RPBE on rescaled r2SCAN geometries gives a substrate-free layer, 0.45 nm thick, parallel to the (100) plane of NiSi₂ (space group Fm-3m) (3-atomic-layer slab with two Si-terminated surfaces) (remark: this method missed its lab check on elements' work functions) a WF of 4.58 eV. r2SCAN+rVV10 predicts that a pseudomorphic W film on the bare Ta-terminated θ-TaN(0001) surface (film thickness of 3 monolayers) (remark: the slab's magnetism may be an artefact) has a workfunction of 4.68 eV, a minimum interatomic distance between the first monolayer and substrate Ta of 2.74 angstrom, a q_Bader per atom (first layer) of -0.21 e, an unsigned Hirshfeld spin moment per atom in the outermost layer of 0.00 Bohr magnetons and a top-layer d-band center, εd − EF of 0.02 eV. r2SCAN+rVV10 gives pseudomorphic Ti on Pt(111) (2 monolayers) (remark: the slab's magnetism may be an artefact) a workfunction of 4.25 eV, a minimum interatomic distance between the first monolayer and substrate Pt of 2.67 angstrom, an unsigned Hirshfeld spin moment per atom in the outermost layer of 1.22 Bohr magnetons and a top-layer d-band center, εd − EF of 1.34 eV. PBEsol on rescaled r2SCAN geometries gives a substrate-free layer, 0.56 nm thick, parallel to the (100) plane of PtSi (space group Pnma) (8-atomic-layer slab, Si-terminated on both sides, unrelaxed spacing of 0.96 Å to the subsurface Pt layer) (remark: this method missed its lab check on elements' work functions) a WF of 5.14 eV. r2SCAN meta-GGA predicts that a substrate-free layer, 1.35 nm thick, parallel to the (11-20) plane of Ru (space group P6₃/mmc) (10 monolayers) (remark: this method missed its lab check on elements' work functions; magnetic here, unlike the bulk, perhaps spuriously) has a WF of 4.39 eV. rev-vdW-DF2//r2SCAN+rVV10 gives initially bare cubic TaN(100), after replacing 7.8 N per nm² by O (surface unit cell of 0.77 nm²) (remark: a rebuilt layer, which a real surface needn't reach; the starting surface has a lower form) a surface work function of 5.46 eV and a change in surface work function compared with the surface before modification of 1.95 eV. r2SCAN+rVV10 gives the clean (111) surface of platinum (surface unit cell of 0.80 nm²) (remark: r2SCAN+rVV10's magnetism here may be an artefact) a surface work function of 5.79 eV. rev-vdW-DF2 gives an adlayer of atomic O on Si-terminated IrSi(011) (axes b < a < c) (1.57 nm² surface supercell) (remark: the surface itself rearranges; lies above a mixture of thinner and denser layers in rev-vdW-DF2) a φ (coverage 5.1 nm⁻²) of 6.07 eV and a mean Bader partial charge summed over each adsorbate, at 5.1 adsorbates per square nanometer of -1.35 e. r2SCAN+rVV10 predicts that Os grown pseudomorphically on Ni(111) (coverage of 1 monolayer) (remark: the program warned about an electronic state) has a workfunction of 5.54 eV, a minimum interatomic distance between the first monolayer and substrate Ni of 2.56 angstrom, a q_Bader per atom (first layer) of -0.08 e, an unsigned Hirshfeld spin moment per atom in the outermost layer of 0.06 Bohr magnetons and a top-layer d-band center, εd − EF of -2.32 eV. r2SCAN meta-GGA predicts that a substrate-free layer, 1.17 nm thick, parallel to the (001) plane of MoSi₂ (space group I4/mmm) (atomic layers: 9, termination: Si on Mo (both surfaces), as-cut outer layer spacing: 1.29 Å, adsorbate: O (ordered, top surface), coverage: 9.7 atoms/nm²) (remark: this method missed its lab check on elements' work functions; partly reconstructed from the ideal cut) has an electron work function W, mean of the top and bottom sides of 4.79 eV. rev-vdW-DF2 predicts that an adlayer of CH₃O on the Si-terminated (110) surface of Mo₃Si (1.35 nm² surface supercell) (remark: the surface itself rearranges) has a φ (coverage 11.8 nm⁻²) of 2.77 eV and a mean Bader partial charge summed over each adsorbate, at 11.8 adsorbates per square nanometer of -0.81 e. rev-vdW-DF2//r2SCAN+rVV10 predicts that bare Cu(100) following oxygen adsorption, 23.7 × 10¹⁴ cm⁻² O added (surface unit cell of 1.01 nm²) (remark: a rebuilt layer, which a real surface needn't reach; its electronic state is in doubt; r2SCAN+rVV10 missed its lab check on level shifts; r2SCAN+rVV10's magnetism here may be an artefact) has a surface work function of 5.85 eV and a change in surface work function compared with the surface before modification of 1.09 eV.